{"formula": "ordered GeS0.25Se0.25Te0.5", "sg": "No. 6", "xc": "rev-vdW-DF2", "remark": "doubtful: the gap is so narrow that the bands may be inverted", "effective mass of electrons [mₑ]": 0.29}
{"formula": "diplatinum silicide", "sg": "No. 194", "lab value": "Pt2Si (I4/mmm): formation enthalpy -213 kJ/mol (298 K)", "xc": "PBE", "formation enthalpy [eV per atom]": -0.44}